Compound  Symmetry  Case  Theory  Remark  Result
ordered Hf$_{0.5}$Zr$_{0.5}$O$_2$  Pc  H–W complex (H$_{\mathrm{i}}$–W$_{\mathrm{Hf}}$), polar orthorhombic phase, Hf and Zr in alternate (001) planes, charge -1, C1 symmetry, local vibrational mode: the highest of 3, mainly a stretch of W-H  r2SCAN meta-GGA  -  fractional contribution of the defect's hydrogen atom to the kinetic energy of the mode 0.99
wurtzite ZnO  P63mc  Ga on Zn's site next to N on O's site, charge 0, Cs symmetry, local vibrational mode: the 2nd highest of 4  r2SCAN meta-GGA  may lie within the host's longitudinal optical band  fractional contribution of the defect's nitrogen atom to the kinetic energy of the mode 0.78; kinetic energy fraction of the mode localized on the larger contributor of the 2 Zn neighbors at 1.94 Å from the defect N 0.03; mode KE fraction on one Zn at 1.94 Å from defect N (lower of 2 values) 0.03; vibration angle of the defect's N atom with respect to the c-axis 88 °
monoclinic zirconium(IV) oxide  -  Mg atom occupying a Zr lattice site (Mg$_{\mathrm{Zr}}$), charge 0, C1 symmetry, local vibrational mode: the only one, mainly a stretch of O-O  r2SCAN meta-GGA  -  fractional contribution of the defect's oxygen atom to the kinetic energy of the mode 0.51; mode kinetic energy fraction on O at 1.49 Å from the defect's O 0.48
alpha-quartz germanium(IV) oxide  -  P–Hf complex (P$_{\mathrm{Ge}}$–Hf$_{\mathrm{Ge}}$), charge +1, C1 symmetry, local vibrational mode: the 9th highest of 9, in a phonon gap  r2SCAN meta-GGA  -  fraction of the mode's kinetic energy on an O atom 1.55 Å from the defect's P (smaller fraction of 2 such atoms) 0.07
2H-tungsten(IV) selenide  P6$_3$/mmc  H–Nb complex (H$_{\mathrm{i}}$–Nb$_{\mathrm{W}}$), 2H polytype, at the measured lattice, charge 0, C2v symmetry, local vibrational mode: the 2nd highest of 4  r2SCAN meta-GGA  -  fractional contribution of the defect's hydrogen atom to the kinetic energy of the mode 1; vibration angle of the defect's H atom with respect to the c-axis 90 °
α-aluminum(III) oxide  R-3c  N–Mg complex (N$_{\mathrm{O}}$–Mg$_{\mathrm{Al}}$), charge +3, C1 symmetry, local vibrational mode: the 2nd highest of 2, an asymmetric O-N-O stretch  r2SCAN meta-GGA  -  fractional contribution of the defect's nitrogen atom to the kinetic energy of the mode 0.51; normalized kinetic energy distribution (KED) weight in the mode for a neighboring O atom 1.37 Å away from the defect's N 0.20; normalized kinetic energy distribution (KED) weight in the mode for a neighboring O atom 1.36 Å away from the defect's N 0.13; vibration angle of the defect's N atom with respect to the c-axis 82 °
cubic scandium sesquioxide  -  N–N complex (N$_{\mathrm{O}}$–N$_{\mathrm{O}}$), charge +1, C2 symmetry, local vibrational mode: the only one, mainly a stretch of N-N  r2SCAN meta-GGA  -  fraction of the mode's kinetic energy on one of the two N atoms of the defect 0.50; fractional contribution to the mode's kinetic energy from the defect's other nitrogen atom 0.50; displacement angle θ relative to ⟨110⟩ (other N of the two in the defect) 9 °
molybdenite (moly disulfide)  P6$_3$/mmc  Cl–C complex (Cl$_{\mathrm{S}}$–C$_{\mathrm{S}}$), 2H polytype, at the measured lattice, charge 0, C3v symmetry, local vibrational mode: the highest of 2, 2-fold degenerate  r2SCAN meta-GGA  -  fractional contribution of the defect's carbon atom to the kinetic energy of the mode 0.93
wurtzite GaN  P63mc  Fe on Ga's site next to interstitial Be, charge +2, Cs symmetry, local vibrational mode: the 3rd highest of 5, in a phonon gap  r2SCAN meta-GGA  -  fractional contribution of the defect's beryllium atom to the kinetic energy of the mode 0.45; normalized kinetic energy distribution (KED) weight in the mode for a neighboring N atom 1.66 Å away from the defect's Be 0.12; proportion of the vibrational mode's kinetic energy carried by an N neighbour 1.68 Å away from the Be of the defect (greater share of 2 such neighbours) 0.10; fraction of the mode's kinetic energy on an N atom 1.68 Å from the defect's Be (smaller fraction of 2 such atoms) 0.09; kinetic energy fraction of the mode localized on the larger contributor of the 2 Ga neighbors at 2.27 Å from the defect Be 0.04; kinetic energy distribution (KED) fraction for one gallium atom 2.26 Å from the defect's beryllium 0.03
zinc-blende GaAs  F-43m  O on As's site next to O on As's site, charge +2, C2v symmetry, local vibrational mode: the 4th highest of 6, shared by the defect's O and O  r2SCAN meta-GGA  -  fractional contribution to the mode's kinetic energy from the defect's other oxygen atom 0.47; fraction of the mode's kinetic energy on one of the two O atoms of the defect 0.47; displacement angle θ relative to ⟨110⟩ (other O of the two in the defect) 0 °
rhombohedral LaAlO3  R-3c  Hf on Al's site next to N on O's site, charge +2, C1 symmetry, local vibrational mode: the only one found about its light atoms  r2SCAN meta-GGA  -  fractional contribution of the defect's nitrogen atom to the kinetic energy of the mode 0.55; normalized kinetic energy distribution (KED) weight in the mode for a neighboring O atom 1.53 Å away from the defect's N 0.12; fraction of the mode's kinetic energy on a nearby O atom 0.07; normalized kinetic energy distribution (KED) weight in the mode for a neighboring Al atom 1.90 Å away from the defect's N 0.06; vibration angle of the defect's N atom with respect to the c-axis 45 °
zinc-blende GaP  F-43m  S on P's site next to interstitial H, charge 0, C3v symmetry, local vibrational mode: the 3rd highest of 3 found about its light atoms, 2-fold degenerate, in a phonon gap  r2SCAN meta-GGA  -  fractional contribution of the defect's sulfur atom to the kinetic energy of the mode 0.76; maximum kinetic energy distribution (KED) fraction among the 3 gallium atoms 2.37 Å from the defect's sulfur 0.05; 2nd highest kinetic energy distribution (KED) fraction among the 3 gallium atoms 2.37 Å from the defect's sulfur 0.05; squared amplitude of the normalised mass-weighted eigenvector on a Ga atom 2.37 Å from the defect S, 3rd largest of 3 such values 0.05